1. V2CSe2 (space group R-3m): HSE12s electronic DOS in a window of about ±0.2 eV centered on the Fermi energy 0.261 states/eV per atom
2. Cu10InSn (space group C2/m), biaxial ε_∥ = -1.6%, (010) plane: r2SCAN+SOC electronic DOS in a window of about ±0.4 eV centered on the Fermi energy 0.267 states/eV per atom
3. TaCu3Zn2 (space group P4/mmm): HSEsol V/N 13.2 A^3/atom
4. CdCN2 (space group R-3m): r2SCAN+D3(BJ) lowest Γ-point phonon frequency excluding acoustic modes (imaginary reported as negative) 201.2 cm⁻¹, average electronic part of the relative permittivity 4.152, long-wavelength index of refraction (isotropic average) 2.038, extraordinary minus ordinary refractive index 0.652
5. WGe2 (space group I4/mmm), uniaxial strain ε = +0.75% along [100]: r2SCAN+SOC electronic DOS in a window of about ±0.2 eV centered on the Fermi energy 0.212 states/eV per atom, mean magnitude of the group velocity on the Fermi surface 4.460 10⁵ m/s, strain energy E_s 0.758 meV atom⁻¹, uniaxial stress (tension positive) 2.196 GPa
6. MgSc2InN (space group P4/mmm): hybrid DFT (HSE06) lowest Γ-point phonon frequency excluding acoustic modes (imaginary reported as negative) 152.8 cm⁻¹
7. Rb2LiTlCl6 (space group Fm-3m): DFT (PBEsol) V/N 26.6 A^3/atom
8. LaAuGa6 (space group P4/mmm), biaxial ε_∥ = -1%, (100) plane: PET-OMat-S (machine-learned potential) V/N 20.3 A^3/atom
9. TiNbO4 (space group Cmmm): r2SCAN+SOC electronic DOS in a window of about ±0.2 eV centered on the Fermi energy 0.566 states/eV per atom
10. HfTi2Mg (space group P4/mmm): PET-MAD-S 1.6 (machine-learned potential) formation energy per atom 0.22 eV/atom
11. SrLa2Te2F4 (space group I4/mmm): SevenNet-0+D3(BJ) (machine-learned potential) elastic modulus C44 25.98 GPa, Poisson's ratio (Hill) 0.304, v_L (polycrystal) 3.989 km s⁻¹, transverse sound velocity v_t of the polycrystalline aggregate 2.118 km s⁻¹, elastic Debye temperature θ_D 255.5 K
12. CdZnGeSe4 (space group I-4), uniaxial strain ε = +2.4% along [100]: DFT (PBEsol) theoretical band gap E_g 0.78 eV